[r2SCAN on HSE06 geometries] quartz (SiO₂) (P3₂21), F–As complex (F_O–As_Si), charge -1, spin 1/2, about C1 symmetry, nucleus: O with 1 Si at 1.60 Å and 1 As at 1.83 Å, 1.83 Å from the atom with the most spin (remark: this charge is never the stable one): e²qQ/h for ¹⁷O = -6.49 MHz, net unpaired spin inside the atomic Voronoi polyhedron = 0.048 electrons
[r2SCAN on HSE06 geometries] monoclinic HfO2 (P21/c), Cr on Hf's site, charge 0, spin 1, about C1 symmetry, nucleus: O with 1 Cr at 1.81 Å and 2 Hf at 2.21 to 2.23 Å, 1.81 Å from the atom with the most spin (remark: the sign means little, as η is near 1): e²qQ/h for ¹⁷O = -3.00 MHz